MVS predicts that Ba5Sb2OTe (P4/mmm) (keeping the Ba5Sb2OSe lattice) has a m_e* of 0.28 m₀.
LDA predicts that NiN4H6O4 (C2/m) (under 6 GPa) has a m_e* of 1.25 m₀.
HSE gives Li5SbO5 (C2/m) a m_e* of 0.53 m₀.
r²SCAN gives MgCd3TeSe3 (Cm) a m_e* of 0.13 m₀.
LDA predicts that MgCdZn2O4 (R3m) (+3% equibiaxial strain in (11-20), other strain components zero) has a m_e* of 0.14 m₀.
LDA predicts that InSiO3 (P-31m) (-3% uniaxial strain along [1-100], other dimensions held) has a m_e* of 0.33 m₀.
HSE predicts that Ga2CS (P-4m2) has a m_e* of 0.26 m₀.
LAK gives AISe (P42/m) (-1% uniaxial deformation along [100]) a m_e* of 0.42 m₀.
TASK gives Al2CS (I-42d) a m_e* of 0.31 m₀.
r²SCAN gives In2Al3As3Sb2 (Imm2) a m_e* of 0.09 m₀.
GGA-PBEsol predicts that Ag3TaSSe3 (R3m) (under biaxial strain of +2% in the (11-20) plane) has a m_e* of 0.43 m₀.
GGA-PBEsol predicts that CaIn2SiO6 (Cc) (under 4 GPa) has a m_e* of 0.34 m₀.
BEEF-vdW predicts that YSc3AlN5 (Imm2) (remark: doubtful) has a m_e* of 0.29 m₀.
revTPSS predicts that CaBiAsO6 (P312) has a m_e* of 0.42 m₀.
r2SCAN+rVV10 gives Ge3Cl2Br4 (P-3m1) (under biaxial strain of +3.6% in the (0001) plane) a m_e* of 0.48 m₀.
revTPSS gives NaSr2Pb2B3N6 (Fmmm) a m_e* of 0.48 m₀.
LDA gives MgB2GeO6 (R-3) a m_e* of 1.03 m₀.
rVV10 gives C2H6Hg2O6Se2 (C2/c) (under 6 GPa) a m_e* of 0.44 m₀.
r²SCAN gives Mg2ZrTiO6 (P4/mmm) a m_e* of 0.32 m₀.
LDA predicts that aluminium tetraoxycarbide (Cmc21) (+4.5% shear deformation between [010] and [100]) has a m_e* of 0.39 m₀.
rVV10 predicts that C16H24B2P2 (P-1) has a m_e* of 2.24 m₀.
HSE gives ScZrTaO6 (P-31c) (keeping the ScTiTaO6 lattice) a m_e* of 1.13 m₀.
HLE17 gives LuOBr (Pmmn) (on the lattice of ScOBr) a m_e* of 0.90 m₀.
MN15-L gives SrCa2Te3 (P-3m1) a m_e* of 0.36 m₀.
mBEEF predicts that K4ThO4 (C2/m) has a m_e* of 0.85 m₀.
rVV10 gives C4H16Cl6N2Pt (Immm) (uniaxially strained by -2.4% along [100], zero transverse strain) (remark: doubtful) a m_e* of 1.40 m₀.
HSE predicts that HgCoC4N4Se4 (I-4) (-0.8% biaxial strain in the (001) plane) has a m_e* of 3.96 m₀.
GGA-PBEsol predicts that Mg2Pb5S5Se2 (Cm) (-1% uniaxial deformation along [010]) has a m_e* of 0.23 m₀.
r²SCAN gives Sc3Al2N5 (I-4m2) (keeping the Sc3Ga2N5 lattice) a m_e* of 0.91 m₀.
r2SCAN+D3(BJ) predicts that Hf2ZrSnS8 (P1) (under 0.5 GPa) (remark: doubtful) has a m_e* of 0.53 m₀.
rVV10 gives C13H10N4Te5 (C2) (+1.5% equibiaxial strain in (010), other strain components zero) (remark: doubtful) a m_e* of 4.50 m₀.
LAK gives InAl4As4Sb (I-4m2) a m_e* of 0.19 m₀.